Calculated properties

SrTiO₃(100)/CdCN₂(011̄2) junction by r²SCAN+rVV10 with HSE06 band edges → valence band discontinuity ΔE_v (positive if higher in SrTiO₃) -0.648 eV, conduction band discontinuity ΔE_c (positive if higher in SrTiO₃) -0.910 eV
Na₃As(0001)/cubic SrZrO₃(100) junction by r²SCAN+rVV10 with HSE06 band edges → valence band discontinuity ΔE_v (positive if higher in Na₃As) 2.65 eV, conduction band discontinuity ΔE_c (positive if higher in Na₃As) -1.48 eV
film of Ta(110) on YOF(0001) (rhombohedral oxyfluoride type) by r²SCAN+rVV10 → interfacial separation 2.32 Å
B₆P(101̄1)/c-BN(110) junction by r²SCAN+rVV10 with HSE06 band edges → valence band discontinuity ΔE_v (positive if higher in B₆P) 0.644 eV, conduction band discontinuity ΔE_c (positive if higher in B₆P) -1.95 eV
Cu(K) alloy at 550 K by DFT (r2SCAN) → free energy change per solute atom on segregation from the bulk to grain boundaries -1.82 eV, most negative segregation energy -1.99 eV, change in crystal volume due to one solute atom 16.7 Å3
CdF₂(111)/CaTe(100) interface by r²SCAN+rVV10 → work of separation W_sep 0.781 J m⁻², shortest interfacial contact distance 2.23 Å, interface dipole barrier 0.466 eV
Ag(110)/Lu₂O₃(110) interface by r²SCAN+rVV10 (remark: this method failed a lab check: work of separation) → work of separation W_sep 1.04 J m⁻²
Ru₇B₃(101̄0)/PbCl₂(001) interface by r²SCAN+rVV10 → shortest interfacial contact distance 2.40 Å, interface dipole barrier 0.366 eV
Ir(100)/LiOH(001) interface by r²SCAN+rVV10 (remark: this method failed a lab check: work of separation) → work of separation W_sep 0.566 J m⁻²
PrMg₂(111)/hexagonal GaN(101̄0) interface by r²SCAN+rVV10 (remark: this method failed a lab check: work of separation) → work of separation W_sep 2.70 J m⁻²
P42/mnm IrO2(100) on P2/c YTaO4(001) by r²SCAN+rVV10 with HSE06 band edges (remark: this method failed a lab check: a barrier's change between two metals on one substrate) → n-type Schottky barrier height 2.63 eV, p-type Schottky barrier height 3.00 eV
Ir(100)/CoSi(100) interface by r²SCAN+rVV10 → work of separation W_sep 4.89 J m⁻², shortest interfacial contact distance 2.26 Å, work function of Ir minus that of CoSi 1.11 eV
c-BN(110) contacted by FeCo(110) by r²SCAN+rVV10 with HSE06 band edges (remark: this method failed a lab check: a barrier's change between two metals on one substrate) → n-type Schottky barrier height 2.90 eV, p-type Schottky barrier height 2.90 eV
Ti₃Al(101̄0)/GaSb(110) interface by r²SCAN+rVV10 → shortest interfacial contact distance 2.53 Å, interface dipole barrier -0.906 eV
SiH/Sb₂Te₂Se van der Waals heterostructure by HSE06 with r²SCAN's spin-orbit shift → calculated energy gap of Sb₂Te₂Se 0.762 eV, calculated energy gap of SiH 2.91 eV
CaF₂(111)/Ge(111) junction by r²SCAN+rVV10 with HSE06 band edges → valence band discontinuity ΔE_v (positive if higher in CaF₂) -4.77 eV, conduction band discontinuity ΔE_c (positive if higher in CaF₂) 4.05 eV
P63/mmc Ru(0001) on R-3c LaAlO3(0001) by r²SCAN+rVV10 (remark: this method failed a lab check: work of separation) → work of separation W_sep 1.08 J m⁻²
CdCl₂(0001)/Ag₂BaGeS₄(100) interface by r²SCAN+rVV10 → work of separation W_sep 0.188 J m⁻², shortest interfacial contact distance 3.35 Å, interface dipole barrier -0.267 eV
MgAl₂O₄(100)/CuCrO₂(11̄02) interface by r²SCAN+rVV10 → work of separation W_sep 1.26 J m⁻², shortest interfacial contact distance 1.92 Å, interface dipole barrier 1.59 eV
Li₃PO₄(100)/Cu₂CdSiS₄(110) junction by r²SCAN+rVV10 with HSE06 band edges → valence band discontinuity ΔE_v (positive if higher in Li₃PO₄) -2.42 eV, conduction band discontinuity ΔE_c (positive if higher in Li₃PO₄) 3.19 eV
Zr₂WRe₃ (P6₃/mmc) by DFT (r2SCAN) → mean atomic volume 17.7 Å³/atom
ZnCr4Se3S (P-31m) by DFT (r2SCAN) → strain ε of the best symmetry-retaining coincidence lattice with GaN(0001) 1.8 %, minimum matching area on GaN(0001) within 2% lattice mismatch 35 Å², misfit strain for the best simple symmetry-preserving match to GaN(0001) 1.8 %, epitaxial strain on GaN(0001) (best simple match) 1.8 %
P-3m1 MgCl2(0001) on Fm-3m Rb2Se(111) by r²SCAN+rVV10 with HSE06 band edges → valence band discontinuity ΔE_v (positive if higher in MgCl₂) -5.37 eV, conduction band discontinuity ΔE_c (positive if higher in MgCl₂) -0.998 eV
Na₂Fe₂GeO₆ (P4₃) by r²SCAN+U → mean atomic volume 14.8 Å³/atom